Within DD-PBE0 on HSE06 geometries, the nitrogen self-interstitial adjacent to a boron-for-gallium substitution in wurtzite gallium nitride (charge +2, spin 1/2, about Cs symmetry, nucleus: Ga with 4 N at 1.91 to 2.00 Å, 2.78 Å from the atom with the most spin, mean of 4 alike) (remark: the isotropic part lacks core polarization) is found to have a gallium-69 contact hyperfine constant of 95.1 MHz and a dipolar hyperfine coupling T(⁶⁹Ga) (A∥ = A_iso + 2T) of 12.4 MHz.